We ran r2SCAN+rVV10 on the reaction [C2H3O2]* + Hf(MeCp)2Me2 → Me* + [C2H3O2]Hf(MeCp)2Me (Hf(MeCp)2Me2 = dimethylbis(methylcyclopentadienyl)hafnium) at a full inhibitor layer of acetic acid (bound by AcOH + OH* → C2H3O2* + H2O; 3.4 per nm²) on amorphous SiO2 film surface with an areal OH density of 4.1/nm² (1.45 nm² cell) (remark: not checked against measurements; one patch of a glass that a learned potential made; the slab has a lower form) and found that its final-state energy with products adsorbed, relative to reactants at infinite separation is -1.37 eV.
When a Ga atom (neighbours O at 1.79, 1.85 and 1.89 Å; H at 1.61 Å; nearest metal Ga at 2.99 Å; 1.61 Å from the defect) at an O vacancy holding one H (charge +1; as H on metal; the missing O was bonded to 1 In, 1 Ga and 2 Zn; nearest metals Ga at 1.9 Å, Zn at 2.3 Å, Zn at 2.4 Å, In at 2.5 Å and Zn at 3.2 Å) in am-InGaZnO4 is calculated with HSE06 on r2SCAN geometries (remark: such values missed their lab check; a learned potential made the glass), the C_Q(⁷¹Ga) is -16.4 MHz and the asymmetry parameter η of the electric field gradient tensor is 0.74.
When the etch step *GaF2 + HCl(g) → *GaF2-Cl + H (on 1 F) (HCl splitting its H-Cl bond) on fluorinated β-Ga2O3(010), with 2.9 terminal F and 8.7 bridging F per nm² (at a site with one Ga that starts bonded to F at 1.75, F at 1.99, O at 1.87, O at 1.87 and O at 2.05 Å, 1.37 nm² cell) is calculated with r2SCAN+rVV10 (remark: the surface is metastable, as it has a lower form), the slab HOMO energy vs. vacuum before the reaction step is -8.95 eV and the lowest unoccupied level of the slab relative to the vacuum level before reaction is -5.68 eV.
When the gas-phase ion-pair formation e⁻ + PtHMe3 → PtHMe2⁺ + CH3⁻ + e⁻ is calculated with B2GP-PLYP-D3(BJ)//ωB97X-D3(BJ) (remark: not checked against measurements), the Eth (thermochemical, 0 K) is 8.70 eV.
When the gas-phase dissociative electron attachment e⁻ + SnF(OH)3 → Sn(OH)3⁻ + F is calculated with B2GP-PLYP-D3(BJ)//ωB97X-D3(BJ) (remark: not checked against measurements), the Eth (thermochemical, 0 K) is 1.75 eV.
When NO/RuAl(100) adlayer system with Al termination (1.07 nm² cell) is calculated with rev-vdW-DF2 (remark: not checked against measurements), the mean adsorption energy per adsorbate at 0.9 per nm² (negative values mean binding) is -3.30 eV and the mean adsorption energy per adsorbate at 1.9 per nm² (negative values mean binding) is -3.33 eV.
When the point defect Pt_Al in fcc Al is calculated with DFT (PBEsol) (remark: this method missed its lab check), the triply degenerate eigenvalue of the elastic dipole tensor (> 0 for dilatation of the crystal) is -3.5 eV.
When one Ni atom on free-standing monolayer 1T-HfS2 with one S vacancy in the upper face is calculated with RPBE on r2SCAN+rVV10 geometries (remark: not checked against measurements), the ΔE‡ for downward passage through the sheet, relative to the landing site on the upper face is 1.83 eV and the penetration barrier from below, relative to the landing site is 1.80 eV.
When a free-standing 0.73 nm thick (11-20) film of tantalum nitride TaN (P-6m2) (5 atomic layers, 300 K, current along [0001]) is calculated with DFT (r2SCAN) (remark: not checked against measurements; magnetic here, unlike the bulk, perhaps spuriously; functionals differ widely on its moments; very sensitive to the Fermi level), the ballistic conductance per unit width at E − EF = -0.2 eV is 4.66 G₀/nm, the ballistic conductance per unit width at E − EF = -0.1 eV is 5.29 G₀/nm, the ballistic conductance per unit width at E − EF = +0.1 eV is 5.30 G₀/nm and the ballistic conductance per unit width at E − EF = +0.2 eV is 4.16 G₀/nm.
When an In atom (with a share of the trapped electrons; neighbours O at 2.05, 2.19, 2.28 and 2.57 Å; nearest metal Ga at 2.56 Å; 3.24 Å from the defect) at interstitial H (charge -1; as a hydroxyl; nearest metals In at 2.7 Å, In at 2.7 Å, In at 2.7 Å, Ga at 2.8 Å and In at 3.2 Å) in amorphous In-Ga mixed oxide with a molar In-to-Ga ratio of 3:1 is calculated with HSE06 ΔSCF on r2SCAN geometries (remark: not checked against measurements; a learned potential made the glass; metals trap two of the electrons, and in HSE06 such forms are almost never as stable as charge +1; includes a lasting rearrangement of the glass; without the cell's charged background, about 0.2 eV higher per unit of positive charge), the In 3d binding energy relative to the average for indium in the defect-free film is -0.37 eV.
We ran r2SCAN+rVV10 on one Zr adatom on free-standing monolayer h-BN with a tetravacancy (one N and its three neighbours removed) with O substituted at all 6 rim sites (remark: this method missed its lab check) and found that its depth of the deepest binding site below the free-atom energy (positive if bound) is 1.52 eV, its energy relative to bulk Zr at its deepest site is 4.44 eV and its lowest-energy-site energy with respect to an adatom on the pristine monolayer is -0.50 eV.
We ran PBEsol on r2SCAN+rVV10 geometries on a freestanding Hf0.5Zr0.5O2 membrane with (100) faces and 8 cation layers, derived from the tetragonal P42/nmc polymorph (indexed on a 3.6 × 3.6 × 5.2 Å cell, Hf and Zr in alternate planes, with 1 × (O replaced by NH) on each face per 37 Å² cell) (remark: not checked against measurements) and found that its ΔE_bulk of the parent phase relative to the m-phase (P21/c) is 106.7 meV per cation.